Simulation summary

scandium zinc aluminum silicide Sc3ZnAl3Si2 (P-62m); PBEsol; lowest optical phonon at the zone centre (negative if imaginary) 147.4 cm⁻¹; resistivity from phonons at 300 K (in the basal plane) 35.67 μΩ cm; resistivity from phonons at 300 K (along c) 55.61 μΩ cm; electron-phonon coupling constant λ 0.454; electrons' mean free path at 300 K 4.538 nm
rubidium scandium telluride RbScTe2 (R-3m), [1-100] axis strained uniaxially by +0.5%; LDA; calculated band gap 0.57 eV
intermetallic BaAg2Ga2 (I4/mmm); HSE06; density of states within about 0.2 eV of the Fermi level 0.396 states/eV per atom
vacancy-ordered double perovskite cesium hexachloroplumbate(IV); HSE06; calculated smallest direct gap 2.565 eV
BaSrAsI (R3m); vdW-DF2; calculated smallest direct gap 1.452 eV
intermetallic HfZrMoCu (F-43m); HSE06; bulk modulus 147 GPa
NO2 (nitrogen dioxide) (Im-3), under 4 GPa pressure; DD-RSH-CAM; calculated band gap 7.24 eV
Cu2B2STeSe2 (C2); PBEsol; bulk modulus 100 GPa